Calculated properties

formula; space group; method; reflectance at a wavelength of 450 nm [%]; reflectance at a wavelength of 550 nm [%]; reflectance at a wavelength of 633 nm [%]; reflectance at a wavelength of 650 nm [%]
Zr4Hf3MgN8; R-3m; r2SCAN; 39; 83; 87; 88
RhMo2Nb3; Cmmm; r2SCAN; 59; 66; 70; 71
BaSr5Au4; C2/m; r2SCAN; 36; 65; 67; 67
C14 Mg2Sr; -; r2SCAN; 66; 66; 80; 81
Ni6GeAs; P4/mmm; r2SCAN; 56; 66; 71; 72
Sn4AuIr2; R-3m; r2SCAN; 52; 52; 50; 50
BaPd5P2; Immm; r2SCAN; 42; 42; 40; 41
Ga4Rh2NiY; R-3m; r2SCAN; 41; 49; 55; 55
Bi5YLa4; I4/m; r2SCAN+rVV10; 40; 39; 38; 38
Zr2Mg2Y3; Cmmm; r2SCAN; 53; 54; 57; 57
Ga2In2Mg; P4/mbm; r2SCAN; 86; 85; 85; 85
AlNiFeV; F-43m; r2SCAN; 63; 58; 55; 55